Computed values

Task: estimate the rev-vdW-DF2 result for the reaction (CH3)3CNH* + O* → (CH3)3CN* + OH* on Mo(110).
Answer: N-H distance in the transition state (breaking bond) 1.39 Å, H-O distance in the transition state (forming bond) 1.22 Å, magnitude of the transition state's imaginary frequency (rigid slab) 1386 cm-1, net Bader charge on the adsorbate in the transition state -1.59 e and zero-point correction to the forward barrier -0.14 eV

Task: estimate the rev-vdW-DF2 result for the reaction Mo((CH3)3CNH)(NH3)* → Mo((CH3)3CNH2)(NH2)* on Mo/N-terminated β-Mo2N(001) (remark: the program warned about an electronic state; further bonds break past the saddle).
Answer: N-H distance in the transition state (breaking bond) 1.29 Å, N-H distance in the transition state (forming bond) 1.36 Å, magnitude of the transition state's imaginary frequency (rigid slab) 1312 cm-1, net Bader charge on the adsorbate in the transition state -0.14 e and zero-point correction to the forward barrier -0.14 eV

Task: estimate the rev-vdW-DF2 result for the reaction N2H4* + I* → NH2NH* + HI* on N/Ti-terminated TiN(100).
Answer: N-H distance in the transition state (breaking bond) 3.22 Å, H-I distance in the transition state (forming bond) 1.65 Å, magnitude of the transition state's imaginary frequency (rigid slab) 82 cm-1, net Bader charge on the adsorbate in the transition state -0.59 e and zero-point correction to the forward barrier -0.23 eV

Task: estimate the rev-vdW-DF2 result for NH<sub>3</sub>* → NH<sub>2</sub>* + H* on acac-precovered Ru(0001) (1.9 acac/nm²) (1.59 nm² cell, acac: acetylacetonate) (remark: the barrier may be too high, as the path starts above the reactants' lowest state).
Answer: N-H distance in the transition state (breaking bond) 1.58 Å, magnitude of the transition state's imaginary frequency (rigid slab) 1105 cm-1, net Bader charge on the adsorbate in the transition state -0.24 e and zero-point correction to the forward barrier -0.30 eV